Computed values

formula; system; method; remark; result
gaseous Cr(C2H4)(CO)4⁺; quartet, cation of: tetracarbonyl(ethylene)chromium; r2SCAN-D4//ωB97X-D3(BJ); a ground state's spin is unsure; electronic energy of the doublet relative to the quartet -0.25 eV
initially clean Cu(111) with 18.2 Cl atoms added per nm²; recoil ejection of CuCl from the surface, kick along the outward normal to the entire CuCl group with the ligands it shares with neighbours, 1 Cu–Cu, 3 Cu–Cl and 2 Cl–Cu surface bonds, Cu 1.75 Å beneath the top atom, cell area 0.66 nm², 0 K; DFT-r2SCAN; -; "length of its Cu-Cu bond to the surface (before the kick) 3.06 Å; mean length of its Cu-Cl bonds to the surface (before the kick) 2.34 Å; mean length of its Cl-Cu bonds to the surface (before the kick) 2.36 Å; Cu-Cl bond length within the group (before the kick) 2.28 Å; total Bader charge of the group (before the kick) 0.23 e; Bader charge of the kicked Cu (before the kick) 0.79 e"